First-principles data

CuHfPtRu (Pmmm) was studied in r²SCAN, where its imaginary part of the interband dielectric function at 3 eV equals 26 and its imaginary part of the interband dielectric function at 5 eV equals 11.